Simulation summary

crystal	case	functional	remark	dissociation energy at 0 K [eV]
Cl loss from gas-phase Nb(CF<sub>3</sub>)Cl<sub>4</sub>⁺ to give rearranged Nb(CF<sub>3</sub>)Cl<sub>3</sub>⁺	-	ωB97M-V//ωB97X-D3(BJ)	not checked against measurements	2.06
gas-phase dissociation Se(NH2)(NEt2)⁺ → Se(NH2)⁺ + NEt2	-	ωB97M-V//ωB97X-D3(BJ)	not checked against measurements; spin-contaminated; the ion is at best metastable	3.18
gas-phase dissociation TaO(OH)(OtBu)2⁺ → TaO(OH)(OtBu) + OtBu⁺ (rearranged)	-	ωB97M-V//ωB97X-D3(BJ)	not checked against measurements	1.80
gas-phase dissociation TeCl(OSiMe3)⁺ → Te(OSiMe3)⁺ + Cl	-	ωB97M-V//ωB97X-D3(BJ)	not checked against measurements	2.66
gas-phase dissociation RhCp(CO)(thf)⁻ (in loosely held pieces) → Rh(CO)(thf) + Cp⁻	thf: tetrahydrofuran	ωB97M-V//ωB97X-D3(BJ)	not checked against measurements	1.89
gas-phase dissociation Ti(OMe)4(SMe2)⁺ → Ti(OMe)4⁺ + Me2S	-	ωB97M-V//ωB97X-D3(BJ)	not checked against measurements	1.51
gas-phase dissociation V(NtBu)I3⁻ → V(NtBu)I2 + I⁻	-	ωB97M-V//ωB97X-D3(BJ)	not checked against measurements; far from the other functionals; the double hybrid and the other functionals disagree	2.35
Cl loss from AsCl<sub>2</sub>(NiPr<sub>2</sub>)⁺ to give AsCl(NiPr<sub>2</sub>)⁺ in the gas phase	-	ωB97M-V//ωB97X-D3(BJ)	not checked against measurements; the ion is at best metastable	1.91
gas-phase dissociation ZrF4(NCMe)⁻ (rearranged) → ZrF3(NCMe) + F⁻	NCMe: acetonitrile	ωB97M-V//ωB97X-D3(BJ)	not checked against measurements; the ion may have a lower form	3.70
the gas-phase dissociation Zr(NHMe)(NMe2)3⁻ → Zr(NHMe)(NMe2)2 + NMe2⁻	-	ωB97M-V//ωB97X-D3(BJ)	not checked against measurements; the ion is at best metastable	2.86
gas-phase dissociation CoCp(CO)(SMe2)⁺ → CoCp(SMe2) + CO⁺	-	ωB97M-V//ωB97X-D3(BJ)	not checked against measurements; the double hybrid and the other functionals disagree	9.43
the gas-phase dissociation Zr(SiH3)(NMe2)3⁻ → Zr(SiH3)(NMe2)2 + NMe2⁻	-	ωB97M-V//ωB97X-D3(BJ)	not checked against measurements	3.76
gas-phase dissociation As(NEtMe)2(OH)⁺ → As(NEtMe)2 + OH⁺	-	ωB97M-V//ωB97X-D3(BJ)	not checked against measurements	9.32
gas-phase dissociation Sc(NMe2)2(OH)⁻ → Sc(NMe2)(OH) + NMe2⁻	-	ωB97M-V//ωB97X-D3(BJ)	not checked against measurements	3.40
gas-phase dissociation LaCl3(py)⁻ → LaCl2(py)⁻ + Cl	py: pyridine	ωB97M-V//ωB97X-D3(BJ)	not checked against measurements	4.60
gas-phase dissociation SeH(hmds)⁻ → SeH⁻ + hmds	hmds: bis(trimethylsilyl)amido	ωB97M-V//ωB97X-D3(BJ)	not checked against measurements	1.26